According to LAK on r²SCAN geometries, an In atom (with a share of the trapped electrons; neighbours O at 2.13, 2.17 and 2.20 Å; nearest metal Zn at 2.58 Å; 2.58 Å from the defect) at interstitial H (charge -1; as a hydroxyl; nearest metals Ga at 2.4 Å, Zn at 2.5 Å, Zn at 2.5 Å, In at 2.6 Å and In at 3.1 Å) in reduced-density amorphous InGaZnO4 (ρ = 5.24 g cm⁻³) (remark: such values missed their lab check, which had only other elements; a learned potential made the glass; metals trap two of the electrons, and in HSE06 such forms are almost never as stable as charge +1; includes a lasting rearrangement of the glass) has a quadrupole coupling C_Q of ¹¹⁵In of -346 MHz and a field-gradient asymmetry η of 0.55.
At the rev-vdW-DF2 level, CNH2(a) → CNH(a) + H(a) on the Si-terminated (110) face of Mo3Si (remark: this method missed its lab check) shows an activation barrier from the adsorbed reactant of 1.12 eV.
At the LAK on r²SCAN geometries level, an In atom (neighbours O at 2.14, 2.16, 2.17, 2.18, 2.24 and 2.31 Å; nearest metal Zn at 3.04 Å; 4.23 Å from the defect) at interstitial H (charge 0; as H on metal; nearest metals Zn at 1.7 Å, In at 2.1 Å, In at 2.5 Å, Zn at 2.9 Å and Zn at 3.0 Å) in amorphous InZnO_x (In/Zn = 1/2) (remark: a learned potential made the glass; the structure isn't a minimum in HSE06; the isotropic part lacks core polarization; this form is never the stable one in HSE06) shows an isotropic ¹¹⁵In hyperfine coupling of -52.0 MHz, a principal ¹¹⁵In hyperfine value (smallest in size) of -49.5 MHz, a principal ¹¹⁵In hyperfine value (middle in size) of -53.1 MHz and a principal ¹¹⁵In hyperfine value (largest in size) of -53.3 MHz.
According to harmonic transition-state theory on RPBE//rev-vdW-DF2, CH3CCHN(CH3)CH3* → CH3CCN(CH3)CH3* + H* on Al/Ni-terminated NiAl(110) has a log10 of the forward rate constant in s⁻¹ (200 °C) of 7.3, a log10 of the forward rate constant in s⁻¹ (300 °C) of 8.4, a log10 of the forward rate constant in s⁻¹ (400 °C) of 9.2 and a log10 of the backward rate constant in s⁻¹ (300 °C, per site at unit coverages) of 6.5.
According to RPBE//r²SCAN+rVV10, the reaction Al* + 3 F* + 2 SiBr4(g) → Al vacancy + AlFBr2(g) + 2 SiFBr3(g) at a top Al atom (originally bonded to 5 F) on AlF3 (amorphous) (lateral cell area of 1.39 nm²) (remark: r2SCAN+rVV10 missed its lab check on which materials etch; one site of one small amorphous model) has an overall reaction energy per atom removed of 1.90 eV.
At the HSE level, interstitial Mg in zinc-blende BP (F-43m) (charge +2) (remark: from a small supercell, whose images affect the defect strongly) shows an on-site force constant of Mg (in any direction) of 21.6 eV/Å².
At the HSE level, N at an interstitial site in monoclinic Ga2O3 (charge +1, spin 1, about Cs symmetry, nucleus: O with 3 Ga at 1.84 to 1.94 Å, 3.4 Å from the atom with the most spin, mean of 2 alike) shows an isotropic ¹⁷O hyperfine coupling a of -3.92 MHz, an axial ¹⁷O hyperfine coupling b (A∥ = a + 2b) of -1.38 MHz, a quadrupole coupling eQVzz/h of ¹⁷O of 5.78 MHz, a field-gradient asymmetry η of 0.42, a net spin on the atom (in its Voronoi cell) of 0.014 electrons and a net s spin on the atom (in its PAW sphere) of 0.001 electrons.
At the r²SCAN ΔSCF on r²SCAN+rVV10 geometries level, an O atom (bonded to H and C) of intact adsorbed hexafluoroacetylacetone (enol) on unpassivated silicon (100) in the p(2×2) tilted-dimer structure (adsorbed at a surface density of 0.85 × 10¹⁴ per cm²) (remark: not checked against measurements) shows a core-level O 1s binding-energy shift (relative to O bonded to H and C in gaseous Hhfac) of -2.52 eV, an initial-state part of the O 1s shift (relative to O bonded to H and C in gaseous Hhfac) of -0.93 eV and a final-state (screening) part of the O 1s shift (relative to O bonded to H and C in gaseous Hhfac) of -1.59 eV.
At the rev-vdW-DF2 level, the reaction SiCl3F* → SiCl2F* + Cl* on Si-terminated tetragonal MoSi2(112) (remark: this method missed its lab check) shows an activation barrier from the adsorbed reactant of 0.59 eV and an energy of the transition state relative to the gas-phase reactant of 0.20 eV.
According to r²SCAN-D4//ωB97X-D3(BJ), Br⁻ production by DEA to gas-phase MnBr(CO)3 with Mn(CO)3 as the neutral fragment (remark: not checked against measurements; the double hybrid and the other functionals disagree) has a thermochemical threshold energy at 0 K of 0.47 eV.
According to r²SCAN+rVV10, Al0.75Sc0.25N:Ca (rock salt, 12.5 cation% Ca, 4.17% of N sites vacant for charge compensation) (zero stress, one Al30Sc12Ca6N46 special quasirandom structure (SQS)) (remark: not checked against measurements) has a lattice constant a of 4.284 Å.
At the transition-state theory on HSE06-D3(BJ)//r²SCAN+rVV10 level, the reaction O-H* + MoO2Cl2 → O-MoO2Cl* + HCl at a full inhibitor layer of bis(dimethylamino)dimethylsilane (bound by SiMe2(NMe2)2 + H* → SiC4H12N* + C2H7N; 0.7 per nm²) on SiOCH model surface of methylated a-SiO2 (2.8 Si-CH3/nm², 1.4 OH/nm²) (10 Pa gas pressure, 1.45 nm² cell) (remark: not checked against measurements; one patch of a glass that a learned potential made; the slab may have a lower form; with estimated vibrations) shows a Arrhenius activation energy of the reaction from the adsorbed state (400 °C) of 1.06 eV, a log10 of the rate constant of the reaction from the adsorbed state in s⁻¹ (400 °C) of 4.6, a log10 of the reverse rate constant in s⁻¹ (400 °C) of 8.0, a Arrhenius activation energy of desorption of the gaseous product (400 °C) of 0.28 eV, a log10 of the rate constant of desorption of the gaseous product in s⁻¹ (400 °C) of 12.8 and a log10 of the reaction probability per collision (400 °C) of -7.9.